Simulation summary

When α-SnSe (+1.2% shear strain between [100] and [010]) is calculated with HSE, the computed bandgap energy is 1.11 eV. In experiments on unstrained SnSe (orthorhombic, Pnma), the band gap is 0.9 eV. When Al4Ga3InN8 [P3m1] (at 12 GPa) is calculated with r²SCAN, the cell volume per atom is 10.8 Å3/atom. When C2H4O2SSe [Pc] is calculated with TM, the computed bandgap energy is 3.17 eV. When Hg3Cd2S5 [R3m] (+1.2% uniaxial strain along [1-100]) is calculated with HSE, the lattice parameter a is 4.216 angstrom, the c-axis length is 51.05 angstrom, the crystal density is 6.315 g/cc, the average nearest-neighbor distance ⟨d_NN⟩ is 2.561 angstrom, the smallest first-neighbour distance of mercury is 2.567 angstrom and the distance from mercury to the furthest atom in its first coordination sphere is 2.572 angstrom. We ran MS-B86bl on Pt6Co5Mo [Immm] (at 6 GPa) and found that its magnetization M is 0.82 μB/atom. We ran MS1 on Zn2Hg3STe4 [R3m] and found that its computed bandgap energy is 0.00 eV. When IrTi [P4/mmm] (-1.6% uniaxial strain along [001]) is calculated with HSE12s+SOC, the near-Fermi-level density of states (DOS, window half-width ≈ 0.2 eV) is 0.616 states/eV per atom, the average Fermi velocity is 5.321 10⁵ m/s and the applied uniaxial stress (σ > 0 for tension) is -4.834 GPa. We ran PET-OMat-S (machine-learned potential) on Cu2GeS3 [Imm2] (+1.5% biaxial strain in the (001) plane) and found that its cell volume per atom is 19.0 Å3/atom. We ran r²SCAN on SnCuPd2 [P4/mmm] (at 6 GPa) and found that its lattice parameter a is 3.962 angstrom, its c-axis length is 3.777 angstrom, its crystal density is 11.07 g/cc, its average nearest-neighbor distance ⟨d_NN⟩ is 2.737 angstrom, its smallest first-neighbour distance of palladium is 2.737 angstrom and its distance from palladium to the furthest atom in its first coordination sphere is 2.802 angstrom. As measured, SnCuPd2 (cabriite, Pmmm) at ambient pressure has a density of 10.73 g/cm³ (X-ray density). We ran DFT-LDA on CoB [P-6m2] and found that its computed bandgap energy is 0.00 eV. In experiments on CoB (Pnma), the band gap is 0 eV (a metal, no gap). We ran GGA-PBEsol on CuCo [Cmmm] (at 2 GPa) and found that its cell volume per atom is 10.8 Å3/atom. When MnNi6Zn [P4/mmm] is calculated with SevenNet-l3i5 (machine-learned potential), the cell volume per atom is 11.2 Å3/atom. When ScLaLi6 [P4/mmm] is calculated with PET-OMAD-S (machine-learned potential) (remark: doubtful: it relaxed to a cell whose proportions differ from the given one's by over 8%), the formation energy from the elements is 0.27 eV/atom. When ilmenite-type ZnSiO3 [R-3] (-1% biaxial strain in the (10-10) plane) is calculated with HSE (remark: doubtful), the hole eff. mass (directional harmonic avg.) is 1.777 m0. We ran N12 on Hf2ZnO [Cmcm] and found that its near-Fermi-level density of states (DOS, window half-width ≈ 0.2 eV) is 0.492 states/eV per atom. We ran r²SCAN on VW3O8 [Pm] (on the lattice of Ti3VO8) and found that its near-Fermi-level density of states (DOS, window half-width ≈ 0.4 eV) is 0.385 states/eV per atom, its electron spin polarization in an energy window around E_F is 12.27 % and its maximum atom-resolved spin moment is 1.664 μ_B. We ran DD-PBE0 on SO2 [Aea2] (at 0.5 GPa) and found that its computed bandgap energy is 6.79 eV. We ran r2SCAN+D3(BJ) on O [P42/mnm] (at 6 GPa) and found that its maximum atom-resolved spin moment is 0.831 μ_B and its median optical excitation energy is 15.14 eV. We ran GGA-PBEsol on Sr2Mn4Si3Ge [Amm2] (at 4 GPa) and found that its distance from silicon to the furthest atom in its first coordination sphere is 2.338 angstrom and its change in cell volume is -4.356 %. When Ga2Ru3Nb3 [R3m] is calculated with PET-MAD-S 1.6 (machine-learned potential), the lowest zone-centre optic mode frequency (negative when imaginary) is 108.2 1/cm. When CdBiP [C2] is calculated with PET-OMat-S (machine-learned potential), the formation energy from the elements is 0.06 eV/atom. When Ta2CdO6 [C2/m] is calculated with vdW-DF-C09, the electron band mass is 0.86 m0. When LiIrSe2 [P-3m1] (at 4 GPa) is calculated with HSE, the computed bandgap energy is 1.49 eV. When Sc2Ir2Zn [Immm] is calculated with r²SCAN, the near-Fermi-level density of states (DOS, window half-width ≈ 0.2 eV) is 0.505 states/eV per atom.